Calculated properties

Ir(CH$_2$CHCH$_2$)$_3$ adsorbed on Ir(111) already carrying 5.0 CH$_3$C adsorbates per square nanometre, slab cell with a surface area of 1.61 nm² / optB88-vdW//rev-vdW-DF2 (remark: the same calculation in rev-vdW-DF2 missed its lab check on clean surfaces; it binds differently on the clean surface) / adsorption energy relative to that on the clean surface (positive = destabilized): 0.64 eV
CHOH adsorbed on Rh(211) already carrying 9.4 CO adsorbates per square nanometre, slab cell with a surface area of 1.07 nm² / rev-vdW-DF2 (remark: this method missed its lab check on clean surfaces; an adsorbed state may be short-lived) / adsorption energy relative to that on the clean surface (positive = destabilized): 0.46 eV
Al(CH$_3$)$_3$ adsorbed on F-precovered (13.0 nm⁻²) Al-terminated RuAl(100), slab cell with a surface area of 1.07 nm² / rev-vdW-DF2 (remark: this method missed its lab check on clean surfaces; the surface itself rearranges; the layer rearranges into a higher form than its reference, and a lower one may exist; it binds differently on the clean surface) / adsorption energy relative to that on the clean surface (positive = destabilized): 0.33 eV
BH$_3$ adsorbed on the (0001) surface of Ru precovered with 3.1 Me-amd per nm², 1.59 nm² cell, Me-amd: N,N'-dimethylacetamidinate / rev-vdW-DF2 (remark: this method missed its lab check on clean surfaces; the clean surface's cell may differ in width) / adsorption energy relative to that on the clean surface (positive = destabilized): 0.35 eV
SiCl4 adsorbed on Si-terminated CoSi2(111) precovered with 2.7 Me-amd per nm², 1.49 nm² cell, Me-amd: N,N'-dimethylacetamidinate / optB88-vdW//rev-vdW-DF2 (remark: the same calculation in rev-vdW-DF2 missed its lab check on clean surfaces; the layer has a lower arrangement that the search missed; the clean surface's cell may differ in width) / adsorption energy relative to that on the clean surface (positive = destabilized): -0.58 eV